Simulation summary

Compound & Symmetry & System & Method & Remark & Result \\
\hline
amorphous In-Zn oxide (In:Zn = 5:1) & - & O atom (neighbours Zn at 2.00 Å (which has 4 O), In at 2.03 Å (5 O), In at 2.23 Å (6 O), In at 2.39 Å (6 O); 2.11 Å from the defect) at an O vacancy (charge +2; the missing O was bonded to 4 In; nearest metals In at 1.8 Å, In at 2.4 Å, In at 2.9 Å, In at 3.0 Å and Zn at 3.2 Å) & LAK ΔSCF on r²SCAN geometries & not checked against measurements; a learned potential made the glass; without the cell's charged background, about 0.2 eV higher per unit of positive charge & ΔE$_{B}$(O 1s) with respect to the pristine-film O average 0.30 eV \\
α-cristobalite SiO2(101) with 4.9 Si-CH3 per nm² & - & O atom (in O4Ru; bonded to Ru, and to Si of the surface) of reacted RuO4 (turned into CH3O4Ru (with CH3 from the slab, on Si)), coverage 0.61 per nm² & r²SCAN ΔSCF on r²SCAN+rVV10 geometries & not checked against measurements; other products may be lower & O 1s XPS chemical shift referenced to the O atom bonded to Ru in the free RuO$_{4}$ molecule -2.79 eV; O 1s BE shift, initial-state part (reference: O bonded to Ru in gas-phase RuO$_{4}$) -2.26 eV; final-state term of ΔBE(O 1s) vs. gas-phase RuO$_{4}$ (reference O bonded to Ru) -0.53 eV \\
a-GaZnO (Ga:Zn = 5:1) & - & O atom (neighbours Ga at 1.77 Å (which has 4 O), Ga at 1.90 Å (5 O); 3.57 Å from the defect) at an O vacancy holding one H (charge -1; as H on metal; the missing O was bonded to 3 Ga; nearest metals Ga at 1.6 Å, Ga at 2.1 Å, Ga at 2.2 Å, Zn at 3.2 Å and Ga at 3.6 Å) & r²SCAN ΔSCF & not checked against measurements; a learned potential made the glass; metals trap two of the electrons; without the cell's charged background, about 0.2 eV higher per unit of positive charge & ΔE$_{B}$(O 1s) with respect to the pristine-film O average -1.23 eV \\
Al$_{2}$O$_{3}$ on the In-terminated (001) face of InP & - & O atom (bonded to 1 P at 1.54 Å and 1 Al at 1.79 Å with an angle of 119°; bonded to the added P; 0.7 Å into the amorphous Al2O3 from the interface) at P on In's site (charge +2; 0.4 Å into the InP from the interface) in a stack & PBEsol ΔSCF on HSE06 geometries & atoms' shifts narrowly missed their lab check; one small model of the interface; includes a wider rearrangement of the stack; atoms move off their sites & O 1s BE shift (reference: mean peak position inside the amorphous Al$_{2}$O$_{3}$, defect absent) 1.54 eV; initial-state contribution to the O 1s core-level shift relative to the mean line position inside defect-free amorphous Al$_{2}$O$_{3}$ 1.77 eV; O 1s binding energy shift arising from final-state effects, relative to the average line inside the amorphous Al$_{2}$O$_{3}$ in the absence of the defect -0.23 eV \\
amorphous In-Zn oxide (In:Zn = 1:2) & - & O atom (neighbours In at 2.05 Å (which has 4 O), In at 2.20 Å (6 O), In at 2.45 Å (6 O), In at 2.49 Å (6 O); 2.19 Å from the defect) at an O vacancy (charge +2; the missing O was bonded to 2 In and 2 Zn; nearest metals In at 2.2 Å, Zn at 2.2 Å, In at 2.3 Å, Zn at 2.8 Å and Zn at 3.4 Å) & HSE06 ΔSCF on r²SCAN geometries & not checked against measurements; a learned potential made the glass; without the cell's charged background, about 0.2 eV higher per unit of positive charge & ΔE$_{B}$(O 1s) with respect to the pristine-film O average 0.28 eV \\
clean NiSi(010) (Pnma setting, b the shortest axis) & - & O atom (bonded to H and Si, and to Si of the surface) of intact adsorbed SiMe3(OH), surface coverage 0.89 nm⁻² & PBEsol ΔSCF on r²SCAN+rVV10 geometries & not checked against measurements; the thin slab distorts; the surface is metastable, as it has a lower form & core-level O 1s binding-energy shift (relative to O bonded to H and Si in gaseous SiMe3(OH), after adding the adsorbate-free surface's work function) 0.02 eV \\
a-InZnO (In:Zn = 2:1) & - & O atom (neighbours Zn at 1.99 Å (which has 4 O), In at 2.09 Å (4 O), In at 2.18 Å (5 O), In at 2.30 Å (5 O); 2.65 Å from the defect) at an O vacancy holding one H (charge +1; as H on metal; the missing O was bonded to 4 In; nearest metals In at 1.9 Å, In at 2.4 Å, In at 2.4 Å, In at 2.8 Å and Zn at 3.5 Å) & r²SCAN ΔSCF & not checked against measurements; a learned potential made the glass; without the cell's charged background, about 0.2 eV higher per unit of positive charge & ΔE$_{B}$(O 1s) with respect to the pristine-film O average 0.19 eV \\
cuprite red copper oxide & - & V$_\text{O}$–Mg$_\text{Cu}$, charge -1, atom: O with 1 Mg at 1.90 Å and 3 Cu at 1.90 to 2.23 Å, part of the defect & PBEsol ΔSCF on r²SCAN geometries & such values missed their lab check; less sure, as charge may have moved towards the hole & E$_{B}$(O 1s) − E$_{B}$(O 1s, perfect crystal) -2.89 eV \\
C (carbon) & No. 227 & O$_\text{C}$–Be$_\text{C}$, charge 0, atom: O with 3 C at 1.59 to 1.60 Å and 1 Be at 1.68 Å, part of the defect & r²SCAN ΔSCF & such values missed their lab check; one k-point can split like atoms by about 0.3 eV & O 1s core-level binding energy shift relative to interstitial O in charge state 0 3.02 eV; initial-state contribution to the O 1s core-level shift relative to interstitial O in charge state 0 4.70 eV; final-state relaxation contribution to the O 1s BE shift (reference: O interstitial at charge 0) -1.68 eV \\
amorphous In-Ga-Zn oxide (In:Ga:Zn = 3:1:1) & - & O atom (neighbours Ga at 1.85 Å (which has 4 O), Ga at 1.88 Å (5 O), Ga at 1.99 Å (5 O)), defect-free, quenched sample 7 & r²SCAN ΔSCF & not checked against measurements; a learned potential made the glass & ΔE$_{B}$(O 1s) with respect to the pristine-film O average 0.26 eV \\
amorphous Ga2O3 & - & O atom (neighbours Ga at 1.82 Å (which has 4 O), Ga at 1.84 Å (5 O), Ga at 2.34 Å (4 O); 2.8 Å from the defect) at an O vacancy (charge 0; the missing O was bonded to 3 Ga; nearest metals Ga at 1.7 Å, Ga at 1.7 Å, Ga at 2.1 Å, Ga at 3.1 Å and Ga at 3.2 Å) & HSE06 ΔSCF on r²SCAN geometries & not checked against measurements; a learned potential made the glass & ΔE$_{B}$(O 1s) with respect to the pristine-film O average -0.85 eV \\
Ti$_{3}$AlC(001)/amorphous HfO$_{2}$/Ti$_{3}$AlC(001) & - & O atom (bonded to 2 Hf at 1.91 to 1.99 Å with an angle of 122°; 2.2 Å from the defect's centre; 2.3 Å into the amorphous HfO2 from the electrode's outer plane) at a Ti vacancy (in the electrode's outer plane) in a stack & r²SCAN ΔSCF & atoms' shifts narrowly missed their lab check; one small model of the interface; the stack's own moments are left out; the shift's zero is unsure by a few tenths of an eV & ΔE$_{B}$(O 1s) relative to the mean E$_{B}$ 3 to 5.5 Å from the metal in amorphous HfO$_{2}$ without the defect -0.58 eV \\
non-crystalline HfO$_{2}$ layer over a non-crystalline Al$_{2}$O$_{3}$ underlayer & - & O atom (bonded to 3 Hf at 2.05 to 2.14 Å; 5.1 Å from the defect's centre; 5.8 Å into the amorphous HfO2 from the other interface) at an O vacancy (charge 0; 5.1 Å into the amorphous HfO2 from the interface) in a stack & r²SCAN ΔSCF on HSE06 geometries & atoms' shifts narrowly missed their lab check; one small model of the interface & O 1s core-level shift relative to the same atom in the defect-free structure -0.04 eV \\
SiO2 on Si(001) under 1.5% biaxial tension & - & O atom (bonded to 2 Si at 1.63 Å with an angle of 151°; 6.0 Å from the defect's centre; 5.0 Å into the amorphous SiO2 from the other interface) at interstitial H (charge +1; 4.7 Å into the amorphous SiO2 from the interface) in a stack & PBEsol ΔSCF on HSE06 geometries & atoms' shifts narrowly missed their lab check; one small model of the interface & O 1s core-level shift relative to the same atom in the defect-free structure 0.42 eV; O 1s ΔBE, initial-state part (with defect minus without, same atom) 0.41 eV; final-state component of the O 1s CLS vs. the same atom in the defect-free cell 0.01 eV \\
bare α-Al2O3(1-102) & - & O atom (bonded to H and C, and to Al of the surface; donating an H bond to O) of intact adsorbed MeOH, coverage 0.82 per nm² & r²SCAN ΔSCF on r²SCAN+rVV10 geometries & not checked against measurements & O 1s core-level shift (CLS) with respect to O bonded to H and C in gas-phase MeOH -0.41 eV; initial-state part of the O 1s shift (relative to O bonded to H and C in gaseous MeOH) 1.36 eV; final-state (screening) part of the O 1s shift (relative to O bonded to H and C in gaseous MeOH) -1.77 eV \\
hexagonal La2O3 & P-3m1 & F on O's site next to Ge on La's site, charge 0, on the O site with 4 La at 2.37 to 2.45 Å, atom: O with 1 Ge at 2.06 Å and 5 La at 2.63 to 2.90 Å, 2.1 Å from the defect & HSE06 ΔSCF on r²SCAN geometries & such values missed their lab check & O 1s binding energy shift with respect to the corresponding site in the pristine bulk 0.62 eV; O 1s core-level shift with respect to the site-averaged pristine bulk value 0.35 eV \\